Computed values

mBEEF predicts that the Cr$_\text{Ga}$ defect in β-GaN (x_Cr = 6.25%) has a net spin moment of the cell of 2.926 μB and a largest spin moment on one atom of 2.790 μB.
r2SCAN gives the neutral V$_\text{Se}$ defect (next to 1 Cd and 3 Zn) in MgCdZn$_{6}$Se$_{8}$ [#115] (32-atom supercell) a calculated widest gap near the Fermi level of 2.034 eV and a calculated gap between filled and empty levels of 2.034 eV.
N12 predicts that the I$_\text{Se}$ defect in MgHgZn$_{2}$Se$_{4}$ [#121] (substitution level 1/16) has a calculated widest gap near the Fermi level of 0.799 eV and a calculated gap between filled and empty levels of 0.000 eV.
r2SCAN gives the neutral Ga$_\text{Ti}$ defect (site 2 of 3) in Ti$_{5}$VGa$_{6}$ [#71] (vs. pure elements, 36 atoms/cell) a defect formation energy of 1.01 eV.
r2SCAN gives Mn$_{2}$Bi$_{3}$ [#167] a volume of 26.6 Å³/atom.
PET-MAD-S 1.6 (machine-learned potential) predicts that the Au$_\text{Pt}$ defect (site 3 of 4) in Mg$_{2}$RuPt$_{9}$ [#123] (substitution level 1/18) has a substitution energy of 0.37 eV.
MS-B86bl gives the neutral V$_\text{Mo}$ defect (site 2 of 3) in NbMo$_{3}$Se$_{6}$Te$_{2}$ [#156] (36-atom supercell) a density of states within about 0.4 eV of the Fermi level of 0.443 states/eV per atom.
r²SCAN+rVV10 gives Cs$_{6}$Na$_{2}$Pb$_{7}$Sb [#1] (close dopant pair) a calculated widest gap near the Fermi level of 0.330 eV and a calculated gap between filled and empty levels of 0.330 eV.